Calculated properties

Compound, Symmetry, Case, Theory, Cell volume per atom [A^3/atom]
ordered BBr1.5I1.5, "Pm, monoclinic", P = 8 GPa, BLYP+D3(BJ), 24.4
NaLaSn2O6, "P4/mmm, tetragonal", -, PBEsol, 13.2